Simulation summary

Task: estimate the r2SCAN+rVV10 result for C9H8AgN5O3S2 [P21].
Answer: NN C–H separation 1.08 Å, NN O–N separation 1.24 Å, NN C–N separation 1.32 Å, NN C–S separation 1.75 Å and NN Ag–N separation 2.29 Å

Task: estimate the r2SCAN+U result for SnV2WO8 [Cmmm].
Answer: first-order pressure coefficient of the electronic gap -15.6 meV/GPa, calculated bandgap volume deformation potential α_V 3.42 eV, calculated slope of the minimum direct gap vs. ln(V/V_0) 3.42 eV, d ln M/d ln V 0.29 and bulk modulus (K) 220 GPa